{"formula": "TaWTi", "sg": "#156", "xc": "r²SCAN", "density of states N(E) averaged over approximately EF ± 0.2 eV [states/eV per atom]": 1.136, "average Fermi velocity [10⁵ m/s]": 3.134}
{"formula": "Li4NiPdAs4", "sg": "#12", "case": "+1% biaxial strain in the (001) plane, other dimensions held", "xc": "LDA", "density of states N(E) averaged over approximately EF ± 0.2 eV [states/eV per atom]": 0.207, "energy relative to the unstrained structure [meV atom⁻¹]": 1.394, "mean in-plane stress σ∥ (positive = tensile) [GPa]": 1.337}
{"formula": "ordered Sn0.5Ge0.25Si0.25", "sg": "#160", "case": "-3% uniaxial strain along [0001], other dimensions held", "xc": "PBEsol", "density of states N(E) averaged over approximately EF ± 0.2 eV [states/eV per atom]": 0.188, "energy relative to the unstrained structure [meV atom⁻¹]": 8.286, "uniaxial normal stress (compression negative) [GPa]": -3.100}
{"formula": "cubic Laves phase NbCo2", "case": "-2% biaxial strain in the (001) plane", "xc": "PET-MAD-S 1.6 (machine-learned potential)", "energy relative to the unstrained structure [meV atom⁻¹]": 10.44, "mean in-plane stress σ∥ (positive = tensile) [GPa]": -6.890}
{"formula": "CdGe2SnTe5", "sg": "#156", "xc": "rSCAN", "computed bandgap energy [eV]": 0.00}
{"formula": "Ge2Y2Te5", "sg": "P-3m1", "xc": "LDA", "hole conductivity effective mass (directional harmonic mean) [m₀]": 0.583}
{"formula": "AgCrSeTe", "sg": "#160", "xc": "optB88-vdW", "density of states N(E) averaged over approximately EF ± 0.2 eV [states/eV per atom]": 0.471, "average Fermi velocity [10⁵ m/s]": 3.417, "spin polarization P close to the Fermi level [%]": 98.65, "largest local spin magnetic moment μ_spin [μB]": 3.177}
{"formula": "Ag3Sn", "sg": "#221", "xc": "PBEsol", "frequency of the lowest Γ-point optical mode (negative values denote imaginary frequencies) [cm^-1]": 89.40}